Calculations on Zr2TaRh [P4/mmm] with r²SCAN (remark: metallic, and in good metals electrons carry most of the heat) yield a bulk-to-shear modulus ratio of 3.00, a speed of longitudinal sound waves of 4.70 km s⁻¹, a transverse sound velocity of 2.26 km s⁻¹, a v_m of 2.54 km s⁻¹, a Debye temperature T_D of 284 K and a minimum lattice contribution to the thermal conductivity of 0.72 W m⁻¹ K⁻¹.
Calculations on Ti2Mn2Rh2GaAl [P-4m2] with r²SCAN yield a bulk-to-shear modulus ratio of 2.67, a speed of longitudinal sound waves of 5.53 km s⁻¹, a transverse sound velocity of 2.77 km s⁻¹, a v_m of 3.10 km s⁻¹, a Debye temperature T_D of 380 K and a minimum lattice contribution to the thermal conductivity of 1.0 W m⁻¹ K⁻¹.
With r2SCAN+rVV10, we obtain for Ba2RuAuN [P4/mmm] (remark: metallic, and in good metals electrons carry most of the heat) a bulk-to-shear modulus ratio of 2.21, a speed of longitudinal sound waves of 3.76 km s⁻¹, a transverse sound velocity of 2.00 km s⁻¹, a v_m of 2.23 km s⁻¹, a Debye temperature T_D of 229 K and a minimum lattice contribution to the thermal conductivity of 0.51 W m⁻¹ K⁻¹.
With r2SCAN+rVV10, we obtain for rhombohedral Y₈GeTe₃Se₃ [#166] (remark: metallic, and in good metals electrons carry most of the heat) a bulk-to-shear modulus ratio of 1.73, a speed of longitudinal sound waves of 4.55 km s⁻¹, a transverse sound velocity of 2.60 km s⁻¹, a v_m of 2.89 km s⁻¹, a Debye temperature T_D of 285 K and a minimum lattice contribution to the thermal conductivity of 0.60 W m⁻¹ K⁻¹.
With r²SCAN, we obtain for Hf3TaAl8 [R3m] (remark: metallic, and in good metals electrons carry most of the heat) a bulk-to-shear modulus ratio of 1.31, a speed of longitudinal sound waves of 5.93 km s⁻¹, a transverse sound velocity of 3.65 km s⁻¹, a v_m of 4.02 km s⁻¹, a Debye temperature T_D of 469 K and a minimum lattice contribution to the thermal conductivity of 1.1 W m⁻¹ K⁻¹.
Calculations on tetragonal Sc₄NiRu [#123] with r²SCAN (remark: metallic, and in good metals electrons carry most of the heat) yield a bulk-to-shear modulus ratio of 1.89, a speed of longitudinal sound waves of 5.38 km s⁻¹, a transverse sound velocity of 3.00 km s⁻¹, a v_m of 3.34 km s⁻¹, a Debye temperature T_D of 368 K and a minimum lattice contribution to the thermal conductivity of 0.87 W m⁻¹ K⁻¹.
Calculations on trigonal Ni₂Al₂Se₅ [#164] with r2SCAN+rVV10 yield a bulk-to-shear modulus ratio of 1.81, a speed of longitudinal sound waves of 3.93 km s⁻¹, a transverse sound velocity of 2.22 km s⁻¹, a v_m of 2.47 km s⁻¹, a Debye temperature T_D of 266 K and a minimum lattice contribution to the thermal conductivity of 0.61 W m⁻¹ K⁻¹.
Calculations on tetragonal VGa₂Al [#119] with r²SCAN (remark: metallic, and in good metals electrons carry most of the heat) yield a bulk-to-shear modulus ratio of 1.32, a speed of longitudinal sound waves of 6.51 km s⁻¹, a transverse sound velocity of 3.99 km s⁻¹, a v_m of 4.41 km s⁻¹, a Debye temperature T_D of 540 K and a minimum lattice contribution to the thermal conductivity of 1.4 W m⁻¹ K⁻¹.
With r²SCAN, we obtain for tetragonal Sr₂Mg₅As₃N₂ [#139] (remark: metallic, and in good metals electrons carry most of the heat) a bulk-to-shear modulus ratio of 1.45, a speed of longitudinal sound waves of 5.68 km s⁻¹, a transverse sound velocity of 3.41 km s⁻¹, a v_m of 3.77 km s⁻¹, a Debye temperature T_D of 423 K and a minimum lattice contribution to the thermal conductivity of 0.99 W m⁻¹ K⁻¹.
With r²SCAN, we obtain for tetragonal Ca₂MgGa₃Al₄ [#115] (remark: metallic, and in good metals electrons carry most of the heat) a bulk-to-shear modulus ratio of 1.57, a speed of longitudinal sound waves of 5.66 km s⁻¹, a transverse sound velocity of 3.32 km s⁻¹, a v_m of 3.68 km s⁻¹, a Debye temperature T_D of 400 K and a minimum lattice contribution to the thermal conductivity of 0.91 W m⁻¹ K⁻¹.
Calculations on monoclinic MnTa₂Te₄ [#12] with r²SCAN (remark: metallic, and in good metals electrons carry most of the heat) yield a bulk-to-shear modulus ratio of 2.09, a speed of longitudinal sound waves of 3.43 km s⁻¹, a transverse sound velocity of 1.85 km s⁻¹, a v_m of 2.07 km s⁻¹, a Debye temperature T_D of 211 K and a minimum lattice contribution to the thermal conductivity of 0.47 W m⁻¹ K⁻¹.
Calculations on tetragonal NaBrF₄ [#140] with r²SCAN yield a bulk-to-shear modulus ratio of 2.00, a speed of longitudinal sound waves of 4.02 km s⁻¹, a transverse sound velocity of 2.20 km s⁻¹, a v_m of 2.46 km s⁻¹, a Debye temperature T_D of 302 K and a minimum lattice contribution to the thermal conductivity of 0.80 W m⁻¹ K⁻¹.